First-principles data

reaction H2* → 2 H* on Ru(10-15) precovered with 1.2 cymene per nm², 1.69 nm² cell, cymene: p-cymene / harmonic transition-state theory on optB88-vdW//rev-vdW-DF2 (remark: the same calculation in rev-vdW-DF2 missed its lab check on clean surfaces' barriers; an adsorbed state may be short-lived; it may split as it lands) / log10 of the forward rate constant in s⁻¹ (200 °C) 13.0 / log10 of the forward rate constant in s⁻¹ (300 °C) 13.1 / log10 of the forward rate constant in s⁻¹ (400 °C) 13.1
H-terminated Si(100)-(2×1) (one H per dimer atom), band of the bend of CH bonded to two C (mixed with the C-C stretch of CH bonded to two C; the 3rd highest in wavenumber of 7 such; 2 modes per cell) at the reacting site after the step Si-H* + CoCp2 → Si-C5H5* + CoH(C5H5), lateral cell size 1.2 nm² / r2SCAN+rVV10 (remark: the product may have lower forms) / share of the named motion in the band 75 %
a free-standing (101) film of 6 cation layers cut from anatase (I41/amd) TiO2, 2×1 cell, bare, doped with 1 Zr for Ti per 39 Å² cell, dopants in the second cation layer / LDA on r2SCAN+rVV10 geometries (remark: not checked against measurements) / solution energy (taking up monoclinic ZrO2 and giving off rutile TiO2) 0.525 eV per Zr / change on doping in the vacuum-level step (face near the dopants minus far face) 0.08 eV
LiNbO3-type LiO3Ta, Pd incorporated on the Li sublattice, Δμ_i = 0 for all elements, relative to the elemental phases / hybrid DFT (HSE06) (remark: a hybrid suits this metal reservoir poorly; not checked against measurements) / formation energy with Fermi level in mid gap 4.27 eV / most stable charge with Fermi level in mid gap 1 e / formation energy with Fermi level at valence band top (charge +3) -3.08 eV / formation energy with Fermi level at valence band top (charge +2) -0.79 eV / formation energy with Fermi level at valence band top (charge +1) 1.55 eV / formation energy with Fermi level at valence band top (charge 0) 5.01 eV
a single Hf adatom on Nb(110) / transition-state theory on r2SCAN+rVV10 (remark: this method missed its lab check on barriers) / rate per path of hopping in the easiest direction (25 °C) 4.5e+07 s⁻¹ / rate per path of hopping in the easiest direction (100 °C) 3.5e+08 s⁻¹ / rate per path of hopping in the easiest direction (250 °C) 3.6e+09 s⁻¹ / rate per path of hopping in the easiest direction (400 °C) 1.3e+10 s⁻¹
S2W (P6_3/mmc, #194), 2H, (10-10)[-12-10] shear, all other stress components relaxed / optB88-vdW (remark: the same calculation in r2SCAN+rVV10 missed its lab check; in r2SCAN+rVV10 an instability sets in before the peak) / ideal shear strength (first peak of the true stress) 11.9 GPa
aqueous cleavage of the B-O bond of B(OH)2-OPO(OH)2 (a cluster model of borophosphosilicate glass) by H3PO4, plus 3 explicit H2O, etchant conc. 1 M, proceeding associatively / LC-ωPBE-D3(BJ)/SMD//B3LYP-D4 (remark: this method missed its lab check) / Gibbs energy of the product complex relative to the separated reactants (25 °C) -1.6 kJ/mol
surface reaction Co(tmeda)Cl2(a) + B(a) → Co(tmeda)Cl(a) + BCl(a) on a Co(0001) slab, tmeda: tetramethylethylenediamine / optB88-vdW//rev-vdW-DF2 (remark: the same calculation in rev-vdW-DF2 missed its lab check; a bond is so stretched that an adsorbate may be little more than its pieces; the path may not begin at the reactant's pose; only an estimate, as no saddle converged; further bonds break past the saddle) / activation barrier from the separately adsorbed reactants 0.98 eV
BN (F-43m), Cr on B's site, charge 0, spin 3/2, about C2v symmetry, nucleus: B with 4 N at 1.53 to 1.59 Å, 2.55 Å from the atom with the most spin, mean of 4 alike / PBEsol on HSE06 geometries / isotropic ¹¹B hyperfine coupling a 4.41 MHz / axial ¹¹B hyperfine coupling b (A∥ = a + 2b) 1.42 MHz / quadrupole coupling eQVzz/h of ¹¹B 0.32 MHz / net spin on the atom (in its Voronoi cell) 0.013 electrons
AlCTa2 (P6_3/mmc, #194), vacancy-mediated migration of Ag, replacing aluminum, with an aluminum-site vacancy as its partner / RPBE on r2SCAN geometries (remark: not checked against measurements; activation energies built on it missed their lab check) / migration barrier (within the (001) plane) 0.64 eV / top of the highest hop in which the guest moves (above the lowest guest-vacancy pair) 0.58 eV
a 2-atom Ru cluster on Ge(100)-(2×1), with one H on each dimer atom, lowest form found, including any reaction with the surface / HSE06+D3(BJ)//r2SCAN+rVV10 (remark: the same calculation in r2SCAN+rVV10 missed its lab check; an atom lies within the surface; it reacts with the surface, and a lower structure may well be missing) / binding energy per atom against isolated adatoms (positive if bound) 0.25 eV
the reaction SiHCl3* → SiHCl2* + Cl* on Si-terminated PtSi(011) (axes b < a < c) precovered with 17.7 Pt per nm², 1.58 nm² cell / r2SCAN+rVV10//rev-vdW-DF2 (remark: not checked against measurements; an adsorbed state may be short-lived; it may split as it lands) / reaction energy (each species adsorbed separately) -0.95 eV